Calculated properties

According to HSE06, hydrogen interstitial close to the amorphous ZrO2/amorphous Al2O3 interface (4.7 Å from interface 2 in a-Al2O3, bonded to 1 O for q = +1 and to 2 Al for q = -1) (remark: one site in one model; its depth differs with its charge; this method missed its lab check) has a transition level above valence band of amorphous ZrO2 (+1/-1) of 3.87 eV, a transition level below conduction band of amorphous ZrO2 (+1/-1) of 1.19 eV, a transition level above valence band of amorphous Al2O3 (+1/-1) of 3.63 eV and a transition level below conduction band of amorphous Al2O3 (+1/-1) of 1.81 eV.